compound, space group, functional, volume [Å³ per atom]
Mn₃MoTi₂, P4/mmm, DFT (PBEsol), 12.7
Hf2WTiC4, R3m, PET-OMat-S (machine-learned potential), 11.4
CdZn4O5, I-4, DFT (PBEsol), 12.6
Sc2Zr2Fe2SiGe3, Cm, r2SCAN+rVV10, 16.4